Simulation summary

BiGa2Se4 [P4/nnc] | phonons at Γ and the response to a field (r2SCAN+rVV10) | DC dielectric constant specified in the AMSET settings: 16.1 | effective POP energy: 21 meV
monoclinic SnZnAsP [Cc] | r2SCAN+rVV10 | modulus of rigidity: 39 GPa | Young's modulus: 100 GPa
cubic Ir$_4$RbSb$_{12}$ [Im-3] | G0W0@r2SCAN | G0W0 electron lifetime at 2 eV: 7.5 fs | mean free path for inelastic scattering of 2 eV electrons at the G0W0 level: 2.9 nm | mean free path for inelastic scattering of 5 eV electrons at the G0W0 level: 1.2 nm | G0W0 hole lifetime at 2 eV: 14.8 fs | hole λ$_{inel}$ (2 eV, G₀W₀): 3.7 nm
hexagonal Sr$_5$As$_3$Cl [P6$_3$/mcm] | perturbation theory (r2SCAN) | ε$_{inf}$ specified in the AMSET settings: 7.7
tetragonal PbTeO$_3$ [P4$_1$] | r2SCAN+rVV10 | total magnetic moment per atom: 0.00 μB per atom
monoclinic GaNdTe$_2$ [P2$_1$/m] | r2SCAN+rVV10 | κ$_{ph}$,a (300 K, r2SCAN BTE): 1.24 W/mK | κ$_L$ along b at 300 K (r2SCAN, phonon BTE): 1.13 W/mK | r2SCAN BTE lattice thermal conductivity along c at 300 K: 1.30 W/mK | phonon MFP at 50% of cumulative κ$_L$ at 300 K from the Boltzmann transport equation with r2SCAN: 30.6 nm | average lattice thermal conductivity κ$_L$ at 300 K without isotope scattering (Boltzmann transport equation, r2SCAN): 1.23 W/mK | four-phonon contribution to the total scattering rate of heat-carrying phonons at 300 K (BTE, r2SCAN): 21.2 %
zinc-blende CdS [F-43m] | DFT (r2SCAN) | κ$_{ph}$,a (300 K, r2SCAN BTE): 15.21 W/mK | κ$_L$ along b at 300 K (r2SCAN, phonon BTE): 15.21 W/mK | r2SCAN BTE lattice thermal conductivity along c at 300 K: 15.21 W/mK | phonon MFP at 50% of cumulative κ$_L$ at 300 K from the Boltzmann transport equation with r2SCAN: 174.3 nm | average lattice thermal conductivity κ$_L$ at 300 K without isotope scattering (Boltzmann transport equation, r2SCAN): 16.04 W/mK | four-phonon contribution to the total scattering rate of heat-carrying phonons at 300 K (BTE, r2SCAN): 32.3 %; vs measured: CdS (greenockite, P63mc): thermal conductivity = 14 W/(m K) (in the basal plane); CdS (phase not stated): thermal conductivity = 0.2 W/(cm K) (along c, 300 K, lattice part)
orthorhombic Cu$_3$BaO$_4$ [Cmmm] | harmonic phonons (r2SCAN, with PBEsol+U's Born charges) | r2SCAN ZPE: 52.8 meV per atom | maximum phonon energy ħω_max (r²SCAN): 614 cm^-1 | r2SCAN minimum phonon frequency ω$_{min}$ over cell-doubling modes (< 0 if imaginary): 32 cm^-1 | upper-to-lower edge frequency ratio of the lowest phonon band gap (r2SCAN, 1 if no gap): 1.11 | volumetric heat capacity at 298 K in the harmonic approximation (r2SCAN): 2.301 MJ/(m³·K)
trigonal Ta$_2$MnS$_4$ [P-3m1] | r2SCAN+rVV10 | largest site-resolved magnetic moment: 3.94 μB | μ$_{0M}$: 0.00 T | unsigned degree of spin polarisation at E$_F$: 0.00 % | E(lowest non-FM order) − E(FM): -77 meV per magnetic atom
Mn3Fe2Si3 [P63/mcm] | DFT (r2SCAN) | width of the photon-energy interval showing hyperbolic behaviour: 0.00 eV | CIELAB chroma: 2 | lightness in CIE L*a*b* colour space: 76.9 | a* (redness/greenness): 1 | yellowness (b*): 2 | smallest principal value of ħω_p: 2.67 eV
tetragonal TbSF [P4/nmm] | DFT (r2SCAN) (remark: 4f levels left out) | calculated minimum direct band gap: 1.68 eV
monoclinic MgSb$_2$Se$_4$ [C2/m] | Slack's formula on r2SCAN+rVV10's elastic constants | κ$_L$ (Slack, 300 K): 0.5 W/mK
orthorhombic Mn$_3$NbHf$_2$ [Amm2] | r2SCAN, from the optical spectrum | intraband plasma frequency: 1.51 eV
orthorhombic CrSc$_2$C$_3$ [Pbam], double counting: fixed, kelvin: 600, wavelength: 555 | r2SCAN+DMFT at 600 K with a fixed double counting, paramagnetic, from the conductivity under 0.5 eV | plasma energy from the DMFT conductivity integrated up to 0.5 eV: 3.28 eV
tetragonal Zr$_3$SiO$_8$ [I-42m] | BSE on r2SCAN | O K-edge linear dichroism: 0.56 Mb | BSE core-exciton binding energy of the first O K-edge peak: 1.0 eV
tetragonal Sc$_2$GeS(001) [I4$_1$/amd] | DFT (r2SCAN) | surface energy per unit area: 0.80 J m-2